{"formula": "amorphous phase of InGaZnO4 (3 K/ps quench)", "case": "O atom (bonded to 2 In and 2 Ga; 3.16 Å from the defect) at interstitial H (charge -1; as a hydroxyl; nearest metals Ga at 2.4 Å, Ga at 2.5 Å, Zn at 2.5 Å, Ga at 2.6 Å and In at 2.7 Å)", "xc": "DFT (r2SCAN)", "remark": "such values missed their lab check; a learned potential made the glass; metals trap two of the electrons, and in HSE06 such forms are almost never as stable as charge +1; includes a lasting rearrangement of the glass", "C_Q (e²qQ/h) of ¹⁷O [MHz]": 3.49, "EFG asymmetry parameter η": 0.83}